Calculated properties

We ran r²SCAN+rVV10 on K2SnI6 (space group I4/m) and found that its bulk modulus B is 15 GPa.
When PdGeAs2 (space group Pmc2_1) is calculated with r²SCAN+rVV10, the density is 7.02 g/cc, the signed distance to the hull of all other phases (positive above) is 24 meV per atom, the cohesive energy of the solid is 3.90 eV/atom and the density of states at the Fermi level is 0.20 per eV per atom.
When Ca2Bi2(PO4)3Cl (space group P1) is calculated with r²SCAN+rVV10, the average volume per atom is 14 Å³ per atom.
We ran r2SCAN meta-GGA on Ni3Pt4 (space group I4/mmm) and found that its calculated bandgap energy is 0.0 eV.
When WFe3Co8Ga4 (space group P4/mmm) is calculated with r2SCAN meta-GGA, the density is 9.63 g/cc, the signed distance to the hull of all other phases (positive above) is 66 meV per atom, the cohesive energy of the solid is 4.59 eV/atom and the density of states at the Fermi level is 0.35 per eV per atom.
When CrMn4C3 (space group Cmcm) is calculated with GGA-PBEsol (remark: the magnetic order is undecided), the maximum local magnetic moment is 0.76 Bohr magnetons, the μ_0M_s is 0.00 T, the magnitude of the spin polarization at the Fermi level is 0.00 % and the energy by which FM order is favored over the best competing order is -3 meV per magnetic atom.
We ran r²SCAN+U+rVV10 on MnSnO4 (space group P2/c) and found that its average volume per atom is 10 Å³ per atom.
When Ruddlesden-Popper SrLa2Al2O7 is calculated with HSE06 hybrid DFT, the calculated bandgap energy is 4.5 eV.
When BaSrRuNbO6 (space group Fddd) is calculated with r2SCAN meta-GGA (remark: the magnetic order is undecided), the net spin moment is 0.1 Bohr magnetons per atom.
We ran r2SCAN meta-GGA on BaMnSbSe4 (space group P2_1/c) and found that its average volume per atom is 30 Å³ per atom.
We ran r²SCAN+U on Cd2VSbO6 (space group P2_1/c) and found that its density is 7.14 g/cc and its signed distance to the hull of all other phases (positive above) is 9 meV per atom.
We ran r²SCAN+U+rVV10 on GeW2O7 (space group Pnma) and found that its density is 7.69 g/cc and its signed distance to the hull of all other phases (positive above) is 108 meV per atom.
When Ag3ScO3 (space group R-3c) is calculated with r2SCAN meta-GGA, the ΔH_f is -1.4 eV/atom.
We ran r²SCAN+DMFT at 600 K with a fixed double counting, paramagnetic on Ti4Mn (space group P2_13) (double counting: fixed, bands: r2scan, kelvin: 600) and found that its gap in the paramagnetic DMFT spectral function is 0.0 eV, its mass enhancement m*/m from DFT+DMFT is 1.29, its Sommerfeld parameter γ per f.u. in dynamical mean-field theory (DMFT) is 25.9 mJ/(mol K²), its max. long-lived local moment m_z (DMFT, PM phase) is 0.65 Bohr magnetons and its maximum root-mean-square z component of the instantaneous local moment in DMFT is 2.16 Bohr magnetons.
We ran r2SCAN meta-GGA on Zn4HfN4 (space group Pnma) and found that its density is 7.61 g/cc, its signed distance to the hull of all other phases (positive above) is 37 meV per atom and its cohesive energy of the solid is 3.99 eV/atom.
We ran r²SCAN+U on CaFeScO4 (space group Pnma) and found that its calculated bandgap energy is 2.6 eV.
We ran r²SCAN+rVV10 on CuSeO4 (space group Pnma) and found that its net spin moment is 0.0 Bohr magnetons per atom.
When Mn3MoN4 (space group C2/m) is calculated with r2SCAN meta-GGA, the net spin moment is 0.0 Bohr magnetons per atom.
When the (103) face of Y2CrNiSi4 (space group Pmmn) is calculated with r2SCAN meta-GGA, the surface energy per unit area is 1.4 J/m².
We ran r²SCAN+rVV10 on the (001) face of CuGa2PS2 (space group I-4m2) and found that its surface energy per unit area is 0.6 J/m².
When Ti3Mn3Ge2Si (space group P-62m) (double counting: fixed, kelvin: 600) is calculated with PBEsol+DMFT at 600 K with a fixed double counting, the relative DMFT spectral weight of the magnetic ions at the poorer gap edge (taken as 0 for no gap or a gap set by a wide band) is 0.00 %.
When CoAgSnGe2 (space group P1) is calculated with r2SCAN meta-GGA, the net spin moment is 0.0 Bohr magnetons per atom.
When NiSnO3 (space group R-3) is calculated with r²SCAN+U+rVV10, the ΔH_f is -1.6 eV/atom.
When columbite-type ZnV2O6 is calculated with r²SCAN+rVV10, the net spin moment is 0.0 Bohr magnetons per atom.
We ran r2SCAN meta-GGA on rocksalt-derived Mg2NbN3 (space group C2/m) and found that its calculated smallest valence-to-conduction band separation at the same k-point is 1.56 eV.
We ran PBEsol+DMFT at 600 K with a fixed double counting on Na3Co4Sn13 (space group Pm-3n) (double counting: fixed, bands: pbesol, kelvin: 600) and found that its relative DMFT spectral weight of the magnetic ions at the poorer gap edge (taken as 0 for no gap or a gap set by a wide band) is 0.00 %.
We ran r²SCAN+rVV10 on SnGeO4 (space group Cmcm) and found that its density is 5.80 g/cc and its cohesive energy of the solid is 4.94 eV/atom.
We ran r²SCAN+rVV10 on chalcopyrite MgSiN2 (space group I-42d) and found that its net spin moment is 0.0 Bohr magnetons per atom.
When Ru3Ge2 (space group I4/mmm) is calculated with r2SCAN meta-GGA, the density is 10.92 g/cc, the signed distance to the hull of all other phases (positive above) is 142 meV per atom, the cohesive energy of the solid is 5.40 eV/atom and the density of states at the Fermi level is 0.85 per eV per atom.
When V2Cr2C3 (space group R-3m) is calculated with r2SCAN meta-GGA, the ΔH_f is -0.3 eV/atom.
When the (11-20) face of InSe (space group R-3) is calculated with r²SCAN+rVV10, the VBM depth below vacuum is 4.9 eV.
When Be6P3N (space group P-1) is calculated with r2SCAN meta-GGA, the density is 2.38 g/cc, the signed distance to the hull of all other phases (positive above) is 149 meV per atom and the cohesive energy of the solid is 4.18 eV/atom.